formula, theory, remark, calculated E_Tauc [eV], real part of the refractive index at 633 nm
a-Y0.63Ta0.27Al0.1O1.77, r2SCAN with HSE06's shift, a learned potential made the glass, 5.13, 2.017